DFT results

Crystal  Space group  System  Functional  Remark  Result
In24ReAs7Se24  P1  -  HSE06  -  theoretical band gap 0.91 eV
(210) NbNi2BO6 surface  No. 62  -  r²SCAN  -  ionization potential (IP) 5.93 eV
InSb2S4I  C2/m  (10-1) surface  r²SCAN  -  ionization potential (IP) 5.78 eV
melilite-type MnEu2Si2O7  -  -  r²SCAN  -  heat of formation -3.00 eV atom⁻¹
A-site-ordered perovskite Cr4Cu3YO12  -  -  r2SCAN+rVV10  -  volume per atom 9.4 Å3/atom
HgTl2Cl8  No. 12  -  r2SCAN+rVV10  -  shear modulus G 6 GPa; Young's modulus 16 GPa
(331) YRbCs2Br6 surface  No. 225  -  r²SCAN  perhaps lowered by a distortion  surface energy per unit area 0.16 J/m2
ZnIr4Sc3  No. 123  -  r²SCAN  -  shear modulus G 90 GPa; Young's modulus 232 GPa
Cd2Ge2AsP3  C2  (30-1) surface  r²SCAN  -  ionization potential (IP) 5.30 eV
Y3Fe2Ge7  Cmmm  -  r²SCAN  -  theoretical band gap 0.00 eV
(10-11) SnHf3N2 surface  No. 194  -  r²SCAN  -  surface energy per unit area 1.63 J/m2
MgNiIr  Imma  (100) surface  r²SCAN  -  WF 4.33 eV